| Compound | Symmetry | Functional | Computed band gap [eV] |
|---|---|---|---|
| Ge1 Si2 | P3m1 | PBE0 | 1.7 |